With HSE06, we obtain for the nitrogen–vacancy complex (N_{O}–V_{O}) in IGZO [P2/m] (Ga and Zn ordered in rows, charge 0, spin 1/2, on the O site with 2 Ga and 2 Zn at a mean 1.99 Å and the O site with 2 Ga and 2 Zn at a mean 2.03 Å, about C1 symmetry, nucleus: O with 1 Ga at 1.93 Å and 3 In at 2.22 to 2.23 Å, 1.93 Å from the atom with the most spin) (remark: this charge is never the stable one) a p-orbital spin population in the atom's PAW sphere of 0.045 electrons.
Calculations on a carbon-for-oxygen substitution (C_{O}) in baddeleyite-type hafnium oxide (charge -1, spin 1/2, on the O site with 4 Hf at a mean 2.20 Å, about C1 symmetry, nucleus: O with 4 Hf at 2.15 to 2.22 Å, 2.69 Å from the atom with the most spin) with HSE06 (remark: this charge is never the stable one) yield a p-orbital spin population in the atom's PAW sphere of 0.021 electrons.